DFT results

Q: What does r2SCAN with HSE06 band edges give for Mg on Tm's site in TmAcWO6 (space group P312) (in the growth that favours it most)?
A: The charge-state +2 formation energy (EF at the VB maximum) is -0.04 eV, the charge-state 0 formation energy (EF at the VB maximum) is 1.26 eV and the charge-state -1 formation energy (EF at the VB maximum) is 2.50 eV.

Task: estimate the DFT-r2SCAN result for a dilute In solute in Pt2Sn3 (space group P63/mmc) (remark: it replaces Sn).
Answer: enthalpy of dissolution per solute atom at saturation 0.05 eV and relaxation volume ΔV_rel -0.9 Å³ per solute atom

Q: What does DFT-HSE06 give for Mg at the Sc position in Sc2TeS2 (space group Immm, No. 71) (remark: further charges may be stable)?
A: The acceptor ionization energy (1-/0) is 0.01 eV and the (1-/0) defect level below the bottom of the conduction band is 1.52 eV.

Task: estimate the DFT-r2SCAN result for the (110) surface plane of cesium sodium indium fluoride Cs2NaInF6 (space group Fm-3m, No. 225) (outermost layer 2 F, subsurface Cs2NaInF2).
Answer: surface energy σ 0.42 J/m²

Task: estimate the DFT-r2SCAN result for the (001) surface plane of barium iridium oxide Ba2IrO4 (space group I41/acd, No. 142) (outermost layer O, subsurface Ba).
Answer: magnetic moment within the atomic spheres of the uppermost Ir atoms 0.35 Bohr magnetons

Q: What does DFT-HSE06 give for a vacancy on the Cu sublattice in potassium copper sulfide KCuS (space group Pnma, No. 62)?
A: The (1-/1+) defect level above the top of the valence band is 0.91 eV and the (1-/1+) defect level below the bottom of the conduction band is 2.03 eV.

Q: What does DFT-r2SCAN give for the (100) surface of TiW (space group Fd-3m) (ending in TiW over TiW)?
A: The magnetic moment within the atomic spheres of the uppermost Ti atoms is 0.23 Bohr magnetons.

Task: estimate the r2SCAN+rVV10 result for a neutral vacancy on the Se sublattice in Ge4TeSe3 (space group R3m, No. 160) (Se-rich conditions).
Answer: change in total magnetic moment 0.0 Bohr magnetons